Computed values

reaction Hf(NH)Cl$_{3}$* + H* → Hf(NH)Cl$_{2}$* + HCl* on the Hf/N-terminated HfN(100) surface by rev-vdW-DF2 (remark: this method missed its lab check; freeing the products takes more than this barrier; the path's real top is probably higher; only an estimate, as no saddle converged; a reactant or product has no intact minimum) => energy barrier measured from the isolated adsorbed reactants 3.07 eV
*RuCl2(CO)3 + *AlH2 → *RuCl(CO)3 + *AlH2Cl on the mixed Al/Ru-terminated RuAl(110) surface by rev-vdW-DF2 (remark: this method missed its lab check) => energy barrier measured from the isolated adsorbed reactants 0.80 eV
reaction of adsorbed MoO$_{2}$I$_{2}$ with adsorbed Si to give adsorbed MoO$_{2}$I and adsorbed SiI on Mo(321) pre-covered with 5.4 Si atoms per nm², supercell area of 1.11 nm² by RPBE//rev-vdW-DF2 (remark: it may split as it lands) => energy barrier measured from the isolated adsorbed reactants 0.62 eV
reaction Ir(C2H4)2(acac)* + O* → Ir(CH3C(O)CHC(CH2)O)(C2H4)2* + OH* on Ir(100), acac: acetylacetonate by optB88-vdW//rev-vdW-DF2 (remark: the same calculation in rev-vdW-DF2 missed its lab check) => energy barrier measured from the isolated adsorbed reactants 0.67 eV
reaction Rh(acac)(CO)2* + O* → Rh(CH3C(O)CHC(CH2)O)(CO)2* + OH* on Rh(100), acac: acetylacetonate by r²SCAN+rVV10//rev-vdW-DF2 (remark: the same calculation in rev-vdW-DF2 missed its lab check) => energy barrier measured from the isolated adsorbed reactants 0.96 eV
reaction HCl* + O* → OH* + Cl* on Si-terminated ZrSi2(021) (axes c < a < b) by RPBE//rev-vdW-DF2 => energy barrier measured from the isolated adsorbed reactants 0.06 eV
reaction Mo(N(CH3)2)2* + H* → Mo(N(CH3)2)* + HN(CH3)2* on Mo/Si-terminated tetragonal MoSi2(110) by RPBE//rev-vdW-DF2 (remark: the saddle is only one stage's, and another may be higher; DFT didn't follow the whole path) => energy barrier measured from the isolated adsorbed reactants 1.07 eV
the reaction Ru(CH2CHCHCH2)(PhEt)* + O* → Ru(CH2CHCCH2)(PhEt)* + OH* on Ru(10-15) precovered with 5.9 O per nm², 1.69 nm² cell, PhEt: ethylbenzene by optB88-vdW//rev-vdW-DF2 (remark: the same calculation in rev-vdW-DF2 missed its lab check on clean surfaces' barriers; the layer rearranges into a higher form than its reference, and a lower one may exist; the search may have missed a lower arrangement of the layer) => energy barrier measured from the isolated adsorbed reactants 1.84 eV